V_O defect in amorphous In-Zn oxide, In/Zn = 2/1, mean across sites by HSE06 + transition-state theory with r2SCAN prefactors (remark: a learned potential made the glass; not checked against measurements) => log10 k_hop(100 °C) in s⁻¹, minimum-Em vacancy jump, vacancy charge +2 3.9, log10 k_hop(250 °C) in s⁻¹, minimum-Em vacancy jump, vacancy charge +2 6.6
periclase (MgO), Sc_Mg-H_i pair, charge +1, spin 1/2, about C3v symmetry, nucleus: O with 1 H at 1.98 Å, 5 Mg at 2.08 to 2.23 Å and 1 Sc at 2.13 Å, 1.98 Å from the atom with the most spin, mean of 3 alike by HSE06 (remark: this charge is never the stable one) => principal component of A(¹⁷O) with the smallest absolute value -39.2 MHz, oxygen-17 hyperfine interaction tensor eigenvalue with the middle absolute value -39.4 MHz, ¹⁷O HFC principal value Aii (greatest in magnitude) -89.4 MHz, core-polarisation term of the isotropic ¹⁷O HFCC 13.3 MHz
amorphous gallium-zinc oxide (5:1 Ga:Zn), O atom (bonded to 3 Ga; 3.23 Å from the defect) at an O vacancy with one H 2.2 Å away (charge -1; as H on metal; the missing O was bonded to 2 Ga and 1 Zn; the metals nearest to the vacant site are Ga at 1.6 Å, Ga at 1.7 Å, Zn at 2.4 Å, Ga at 3.0 Å and Ga at 3.1 Å) by LAK on r2SCAN geometries (remark: such values missed their lab check; a learned potential made the glass; metals trap two of the electrons) => NQCC C_Q for ¹⁷O 5.12 MHz
tetragonal (P42/nmc) HfO2 doped with Mg on 3.12% of the cation sites, with compensating vacancies on 1.56% and uncompensated vacancies on 3.12% of the O sites, 0 GPa, Hf31MgO61 quasirandom supercell, single configuration by LDA (remark: not checked against measurements; the tetragonal cell is distorted, and is tetragonal only on average; the atoms moved further after the cell was relaxed, which leaves some stress) => smallest of the three pseudocubic lattice parameters 5.003 angstrom, bpc (apc ≤ bpc ≤ cpc) 5.004 angstrom, largest pseudocubic lattice parameter 5.090 angstrom
monoclinic ZrO2 (P21/c), Pt on Zr's site, charge +2, spin 1, about C1 symmetry, nucleus: O with 1 Pt at 1.95 Å and 3 Zr at 2.27 to 2.65 Å, 3.02 Å from the atom with the most spin by HSE06 (remark: a lower, rearranged state exists) => Fermi contact hyperfine coupling a_iso of ¹⁷O -12.2 MHz, electron–nuclear dipolar coupling constant T for ¹⁷O (A∥ = A_iso + 2T) -21.8 MHz, ¹⁷O NQCC 6.72 MHz, quadrupolar asymmetry parameter ηQ 0.45, net spin within the atom's Voronoi cell 0.273 electrons, s-orbital spin population in the atom's PAW sphere 0.005 electrons
hexagonal La2O3, Cr_La center, charge 0, spin 3/2, about Cs symmetry, nucleus: Cr with 4 O at 1.86 to 1.94 Å, part of the defect and with the most spin by DD-PBE0 on HSE06 geometries (remark: not checked against measurements) => ⁵³Cr quadrupole coupling constant -22.9 MHz
AlOF in the amorphous phase, ligand transfer F* + Al(C2H5)3 → C2H5* + AlF(C2H5)2, which hands C2H5 to a top Al atom (originally bonded to 4 F and 2 O), 1.39 nm² surface cell by rev-vdW-DF2//r2SCAN+rVV10 (remark: r2SCAN+rVV10 missed its lab check on barriers; a higher saddle may lie on the way; a lower path may exist; a more strongly bound state lies off this path; one site of one small amorphous model; the saddle may be that of another motion; the starting site has a lower form) => effective barrier including desorption, defined as the largest rise from any state to a later state 1.37 eV
H3PO4-aided aqueous reaction of water with the SiCN model cluster SiF3-NHCH3 that breaks the Si–N bond, 3 additional explicit H₂O, etchant at 1 mol L⁻¹, associative reaction path by B3LYP-D4/C-PCM (remark: this method missed its lab check; ωB97M-V's Si-N barriers are far below those from measured etch rates) => Gibbs free energy increase at 25 °C between the two points that define the ωB97M-V barrier 65.7 kJ/mol
cubic BAs (F-43m), C on As's site next to C on As's site, charge 0, Cs symmetry, local vibrational mode: the 11th highest of 12 found about its light atoms, in a phonon gap by r2SCAN (remark: its lab check passed, but had no case like this; the structure may be metastable in r2SCAN; a nearby empty level may soften the modes too much; further local modes may be missing) => harmonic vibrational frequency 403 cm⁻¹, harmonic frequency with both ¹²C atoms of the defect replaced by ¹³C 397 cm⁻¹
N on O's site with added F near the interface of amorphous SiO2 on amorphous InGaZnO4 (model 2), 1.5 Å into the a-InGaZnO4 from interface 1 by HSE06 (remark: one site in one model; includes a wider rearrangement of the stack; an unsure charge correction; its depth differs with its charge; not checked against measurements) => F binding energy with EF at the valence band edge of a-InGaZnO4 (free-atom reference, positive = bound) 1.42 eV, E_bind of F (isolated-atom reference, positive = stable against loss of the atom), EF at mid-gap of amorphous InGaZnO4 2.73 eV
pristine palladium (111) substrate, Cl atom (bonded to 3 Pd of the surface) of the adsorbed product of the step WCl5 → WCl4* + Cl*, 0.95 nm⁻² coverage by PBEsol ΔSCF on r2SCAN+rVV10 geometries (remark: not checked against measurements; the product may have lower forms) => ΔBE(Cl 2p3/2) vs. Cl bonded to H in HCl(g) (adsorbate-free surface work function Φ added) -3.88 eV
pristine iridium (111) substrate, O atom (in C3NiO3; bonded to C; O-C 1.14 Å) of the adsorbed product of the step Ni(CO)4 → Ni(CO)3* + CO*, 0.98 nm⁻² coverage by RPBE ΔSCF on r2SCAN+rVV10 geometries (remark: not checked against measurements; the product may have lower forms; a charge-transfer final state, so the main line may lie higher) => ΔBE(O 1s) vs. O bonded to C in Ni(CO)4(g) (adsorbate-free surface work function Φ added) -2.26 eV
H3PO4-aided aqueous reaction of water with the SiO2 model cluster SiF3-OSi(OH)F2 that breaks the Si–O bond, 3 additional explicit H₂O, etchant at 1 mol L⁻¹, associative reaction path by PBE0-D3(BJ)/SMD//B3LYP-D4 (remark: this method missed its lab check; a lower path may exist) => Gibbs free energy barrier at 25 °C (largest rise from the reactants or any preceding minimum, including off-path minima) 50.1 kJ/mol, log10 of the reaction rate per bond in 1/s from the Eyring equation at 25 °C with 1 M etchant 4.0
pristine cobalt (0001) substrate, surface Co atom (bonded to 9 Co, and to Cl and In of the adsorbate; 0.1 Å above the adsorbate-free surface's top heavy atom) beside reacted InCl3 (split into In (on Co) and 3 × Cl (on Co)), 1.19 nm⁻² coverage by PBEsol ΔSCF on r2SCAN+rVV10 geometries (remark: its lab check passed, but had no case like this; its calibration, in a metal, may not carry over; other products may be lower; about the mean of a spin-split line) => Co 2p3/2 BE (vs. EF, one-point calibration to experiment) 778.14 eV
aqueous cleavage of the Si-C bond of SiF3-CH=CH2 (a cluster model of a low-k film, as made or after a plasma) by F⁻, 3 additional explicit H₂O, etchant at 1 mol L⁻¹, associative reaction path by ωB97M-V/C-PCM//B3LYP-D4 (remark: this method missed its lab check; no saddle was found, so a constrained structure stands in for it; in ωB97M-V/SMD it lies below a neighboring minimum, so is no barrier from that side) => free energy of the Si–F bond-forming transition state TS1 relative to the isolated reactants at 25 °C 36.3 kJ/mol
ionizing electron–Cr(CO)4(N2) collision in the gas phase that yields the Cr(CO)4 cation, a neutral N2 fragment and 2 free electrons by r2SCAN-D4//ωB97X-D3(BJ) (remark: a ground state's spin is unsure) => thermodynamic energy threshold E_thr at 0 K 8.75 eV